First-principles data

[a learned potential] amorphous silicon aluminum scandium oxide (Al/(Si+Al+Sc) = 0.22, Sc/(Si+Al+Sc) = 0.1): mass density (ρ) = 2.406 g cm⁻³, number density = 69.782 atoms/nm³, mean cationic coordination number = 4.199
[r²SCAN+rVV10] amorphous aluminum zirconium oxide (Al0.8Zr0.2O1.6) (remark: a learned potential made the glass): mass density (ρ) = 3.781 g cm⁻³, Young's modulus (Y) = 148.882 GPa, mean cationic coordination number ⟨CN⟩ = 5.022, average bond length = 1.892 Å, formation energy E_f = -3.315 eV per atom